crystal & symmetry & system & measured & theory & remark & result \\
\hline
rhombohedral Li$_{4}$Ag$_{2}$ZnSi & R3m & - & - & PBEsol & - & DOS near E$_{F}$ (about ±0.2 eV) 0.254 states/eV per atom \\
monoclinic MnFe$_{2}$Ni$_{3}$ & P2/m & (001)-plane biaxial strain: +2% & - & PBE & - & DOS near E$_{F}$ (about ±0.2 eV) 0.702 states/eV per atom; degree of spin polarisation around E$_{F}$ -38.91 %; largest on-site spin moment 3.329 μB; total energy per atom referenced to zero strain 9.537 meV/atom; average in-plane stress (tensile positive) 6.319 GPa \\
YAl2Si2 & P-3m1 & - & - & LDA & - & DOS near E$_{F}$ (about ±0.2 eV) 0.330 states/eV per atom \\
trigonal Al$_{2}$NAs & P3m1 & - & - & r2SCAN & - & DOS near E$_{F}$ (about ±0.2 eV) 0.081 states/eV per atom \\
trigonal ZrW$_{2}$N$_{3}$ & P$\bar{3}$m1 & - & - & WC & - & DOS near E$_{F}$ (about ±0.2 eV) 0.431 states/eV per atom \\
trigonal Au$_{3}$In$_{2}$ & P$\bar{3}$m1 & (0001)-plane biaxial strain: -1% & - & PBE & - & DOS near E$_{F}$ (about ±0.2 eV) 0.299 states/eV per atom; average in-plane stress (tensile positive) -1.406 GPa \\
LaIr2 & Fd-3m & +2.4% uniaxial strain along [110] & - & PBEsol & - & DOS near E$_{F}$ (about ±0.2 eV) 0.559 states/eV per atom; total energy per atom referenced to zero strain 6.573 meV/atom; σ (uniaxial, tension positive) 4.625 GPa \\
trigonal Sn$_{5}$Si$_{3}$ & P3m1 & (0001)-plane biaxial strain: +1.5% & - & PBE+SOC & - & DOS near E$_{F}$ (about ±0.2 eV) 0.141 states/eV per atom \\
Au5Ga & R32 & +2% biaxial strain in the (11-20) plane & - & PBEsol+D3(BJ) & - & DOS near E$_{F}$ (about ±0.2 eV) 0.303 states/eV per atom \\
HfWSiGe & Pmmm & - & - & r2SCAN & - & DOS near E$_{F}$ (about ±0.2 eV) 0.523 states/eV per atom; average band velocity magnitude at E$_{F}$ 5.667 10⁵ m/s \\
orthorhombic TiWSi$_{4}$ & Amm2 & (001)-plane biaxial strain: -2.4% & - & r2SCAN & - & DOS near E$_{F}$ (about ±0.2 eV) 0.562 states/eV per atom; average in-plane stress (tensile positive) -5.432 GPa \\
Zr5C3Si2 & C2/m & at 3 GPa & - & LDA & - & DOS near E$_{F}$ (about ±0.2 eV) 0.281 states/eV per atom \\
CoIrNi2CuAl5 & Pm & - & - & PBEsol & - & DOS near E$_{F}$ (about ±0.2 eV) 0.369 states/eV per atom; degree of spin polarisation around E$_{F}$ -0.11 %; largest on-site spin moment 0.235 μB \\
cubic LuHg & Pm$\bar{3}$m & constrained to the LaHg lattice & - & PBEsol & - & DOS near E$_{F}$ (about ±0.2 eV) 0.716 states/eV per atom; average band velocity magnitude at E$_{F}$ 5.477 10⁵ m/s; free-carrier plasma energy averaged over all directions 4.981 eV; direction-averaged ρλ 13.00 10⁻¹⁶ Ω m² \\
PdNiCu2Sn4 & P-3m1 & on the lattice of PdNiAu2Sn4 & - & PBEsol & - & DOS near E$_{F}$ (about ±0.2 eV) 0.417 states/eV per atom \\
face-centered cubic Ag & - & - & - & r2SCAN & - & DOS near E$_{F}$ (about ±0.2 eV) 0.258 states/eV per atom; average band velocity magnitude at E$_{F}$ 14.68 10⁵ m/s \\
ThCo2Sn2 & P4/nmm & spins ferromagnetic & - & rVV10 & - & DOS near E$_{F}$ (about ±0.2 eV) 0.889 states/eV per atom; degree of spin polarisation around E$_{F}$ 3.71 %; largest on-site spin moment 0.660 μB \\
orthorhombic Ru$_{2}$CoCu & Pmmm & - & - & r2SCAN & doubtful & DOS near E$_{F}$ (about ±0.2 eV) 1.283 states/eV per atom; average band velocity magnitude at E$_{F}$ 3.224 10⁵ m/s \\
HfWO4 & Cmmm & -3% uniaxial strain along [001] & - & PBEsol & - & DOS near E$_{F}$ (about ±0.2 eV) 0.651 states/eV per atom \\
layered perovskite Sr2MoO4 & I4/mmm & - & - & rSCAN & - & DOS near E$_{F}$ (about ±0.2 eV) 0.332 states/eV per atom \\
hexagonal LaHg$_{2}$ & P6/mmm & - & - & LDA & - & DOS near E$_{F}$ (about ±0.2 eV) 0.673 states/eV per atom \\
L12 FePd$_{3}$ & - & (110)-plane biaxial strain: +0.8% & unstrained FePd3 (ordered, Pm-3m): ordered moment 3.1 μB (for Fe) & r2SCAN & - & DOS near E$_{F}$ (about ±0.2 eV) 0.606 states/eV per atom; average band velocity magnitude at E$_{F}$ 3.917 10⁵ m/s; degree of spin polarisation around E$_{F}$ -47.91 %; largest on-site spin moment 3.487 μB \\
tetragonal Mo$_{2}$Ga$_{3}$ & P4/m & constrained to the Ta$_{2}$Ga$_{3}$ lattice & - & PBE & - & DOS near E$_{F}$ (about ±0.2 eV) 0.883 states/eV per atom \\
hexagonal PbGe & P6$_{3}$mc & - & - & rVV10 & - & DOS near E$_{F}$ (about ±0.2 eV) 0.240 states/eV per atom; average band velocity magnitude at E$_{F}$ 4.901 10⁵ m/s \\
NiAs-type PtSb & P6$_{3}$/mmc & - & - & r2SCAN & - & DOS near E$_{F}$ (about ±0.2 eV) 0.445 states/eV per atom; average band velocity magnitude at E$_{F}$ 7.923 10⁵ m/s \\
CsCl-type NiAl & - & - & - & PW91 & - & DOS near E$_{F}$ (about ±0.2 eV) 0.422 states/eV per atom; average band velocity magnitude at E$_{F}$ 7.299 10⁵ m/s \\
hexagonal ZrN & P6$_{3}$/mmc & +2.25% (10$\bar{1}$0) biaxial strain, out-of-plane dimension fixed & - & PBE & - & DOS near E$_{F}$ (about ±0.2 eV) 0.302 states/eV per atom; total energy per atom referenced to zero strain 21.45 meV/atom; average in-plane stress (tensile positive) 12.12 GPa \\
MnBiGaTe4 & - & sheet, on the lattice of MnBiInTe4 & - & RPBE & - & DOS near E$_{F}$ (about ±0.2 eV) 0.396 states/eV per atom; degree of spin polarisation around E$_{F}$ 23.45 %; largest on-site spin moment 3.994 μB \\
hexagonal AuMgPt$_{4}$ & P$\bar{6}$ & - & - & LAK & - & DOS near E$_{F}$ (about ±0.2 eV) 0.564 states/eV per atom \\
NiFePBr & - & sheet & - & r2SCAN & - & DOS near E$_{F}$ (about ±0.2 eV) 0.526 states/eV per atom \\
rhombohedral In$_{2}$CTe & R$\bar{3}$m & - & - & RPBE & - & DOS near E$_{F}$ (about ±0.2 eV) 0.331 states/eV per atom; average band velocity magnitude at E$_{F}$ 8.032 10⁵ m/s \\
tetragonal PdAuAg$_{6}$ & P4/mmm & -2% axial strain in the [001] direction & - & rVV10 & - & DOS near E$_{F}$ (about ±0.2 eV) 0.234 states/eV per atom \\